## tetragonal Ca₂Rh₃CuSb₄ (space group P-4m2, no. 115), neutral Sb vacancy (site 2 of 3), 30-atom cell, from the pure elements
MACE-MPA-0 (machine-learned potential) results
formation energy: 1.41 eV

## HfTaSSe3 (space group Pm), sheet, 2 layers
TM results
density of states within about 0.2 eV of the Fermi level: 0.363 states/eV per atom

## beta-As₂Te₃, Ag dopant on a Te site (3-fold site), 1 in 21
rVV10 results
computed gap between filled and empty levels: 0.000 eV

## LiScTi2O6 (space group Pmc21), Pb substituting for Li, 1 in 4
HSE06 results
computed widest gap near the Fermi level: 2.553 eV
computed gap between filled and empty levels: 0.227 eV
net spin moment of the cell: 1 μB
largest spin moment on one atom: 0.190 μB

## orthorhombic Sr₅MgZn₂ (space group Fmmm, no. 69), La dopant on a Sr site (9-fold site), 1 in 20
PBEsol results
lattice constant a: 12.13 Å
lattice constant b: 12.27 Å
lattice constant c: 15.55 Å
mean distance from the doped site to its 9 nearest neighbours: 3.585 Å
change in volume per atom: -1.185 %

## tetragonal IrNi₅Zn₄ (space group P4/mmm, no. 123)
r2SCAN results
volume: 11.7 Å³ per atom

## Sr2IrNiO6 (space group I4/m), (100) surface, 5.5 Å film
LDA results
work function: 4.84 eV

## monoclinic Ti₃Se₄ (space group C2/m, no. 12), (110) face, 16.6 Å film
optB88-vdW results
remark: doubtful: it includes the strain energy of another functional's geometry
surface energy: 0.91 J/m²

## monoclinic Sc₅Co (space group C2/m, no. 12), (110) face, 12.4 Å film
r2SCAN results
density of states within about 0.2 eV of the Fermi level: 1.308 states/eV per atom

## tetragonal Be₁₂Nb₁₇V (space group P4/m, no. 83)
OFR2 results
density of states within about 0.4 eV of the Fermi level: 0.960 states/eV per atom

## tetragonal Nb₅Se₄ (space group I4/m, no. 87), Sn dopant on a Nb site (12-fold site), 1 in 15
MS-B86bl results
remark: doubtful: it includes the strain energy of another functional's geometry
substitution energy: 1.85 eV

## orthorhombic La₄Zn₃Bi₈ (space group Fmm2, no. 42), neutral O in an interstitial position, 30-atom cell
vdW-DF3-opt1 results
computed gap between filled and empty levels: 0.000 eV

## tetragonal V₅W₄Cr (space group P4/mmm, no. 123), (110) face, 6.4 Å film
PBEsol results
surface energy: 3.27 J/m²

## tetragonal B₃As₂Sb (space group I-4m2, no. 119), Sn dopant on an As site, 1 in 10
HSE06 results
computed widest gap near the Fermi level: 1.330 eV
computed gap between filled and empty levels: 0.000 eV

## SiC, P substituting for Si in a sheet, 2.78% P
HISS results
computed widest gap near the Fermi level: 2.337 eV
computed gap between filled and empty levels: 1.187 eV
net spin moment of the cell: 1 μB
largest spin moment on one atom: 0.176 μB

## tetragonal RhCo₃Al₄ (space group P4/mmm, no. 123)
PBEsol+DMFT results
largest lasting moment of a d shell in the paramagnet: 0.184 μB
largest instantaneous moment of a d shell: 1.333 μB